First-principles data

When Zn2SeTe (R3m, no. 160) is calculated with DFT-PBEsol, the energy of formation is -0.5 eV/atom.
We ran DFT-PBE on Li2Pd4BiAsO8 (P4mm) and found that its energy of formation is -1.0 eV/atom.
We ran RPBE on Hf4Se5Te3 (Cm, no. 8) (Cm site ordering, fraction of unlike pairs = 54%) (remark: doubtful: it includes the strain energy of another functional's geometry) and found that its energy of formation is -1.1 eV/atom.
When MoSi2-type Ti2Pd (I4/mmm, no. 139) is calculated with rev-vdW-DF2, the energy of formation is -0.5 eV/atom.
We ran DFT-PBEsol on PbZn5SeTe5 (P3m1) and found that its energy of formation is -0.4 eV/atom.
When GaAlN2 (R-3m, no. 166) is calculated with DFT-PBEsol, the energy of formation is -0.8 eV/atom.
When AlIn3P4 (P-43m, no. 215) is calculated with DFT-PBEsol, the energy of formation is -0.3 eV/atom.
When cinnabar (HgS) (P3221) is calculated with DFT (LDA), the energy of formation is -0.4 eV/atom. When it is measured, the formation enthalpy is -58.2 kJ/mol (α (cinnabar), 298 K).